Computed values

According to DFT-r2SCAN, the 8 Ga atoms in amorphous 5:1:3 indium-gallium-zinc oxide (quenched sample no. 3, free of defects) (remark: not checked against measurements; a learned potential made the glass) has an average initial-state chemical shift in Ga 1s binding energy for the 4 sites that are 4-fold coordinated by oxygen, referenced to the mean over all gallium sites of -0.14 eV and an average initial-state chemical shift in Ga 1s binding energy for the 4 sites that are 5-fold coordinated by oxygen, referenced to the mean over all gallium sites of 0.14 eV.